Computed values

AuAl2 (space group Fm-3m), Cr migration by the vacancy mechanism, on Al's site, paired with a vacancy of Al / r2SCAN meta-GGA / Bader charge on Cr at the saddle point: 0.62 e / local magnetic moment on Cr in the transition state: 3.79 Bohr magnetons / V_rel (saddle point): 4.5 Å³ / minimum Cr-Au distance at the transition state: 2.60 Å / minimum Cr-Al distance at the transition state: 2.63 Å
CoSi2 (space group Fm-3m), Cr diffusion via vacancies, substituting for Co, as a complex with a vacant Co site / r2SCAN meta-GGA / Bader charge on Cr at the saddle point: 0.38 e / local magnetic moment on Cr in the transition state: 0.08 Bohr magnetons / V_rel (saddle point): 4.9 Å³ / minimum Cr-Si distance at the transition state: 2.27 Å / minimum Cr-Co distance at the transition state: 2.65 Å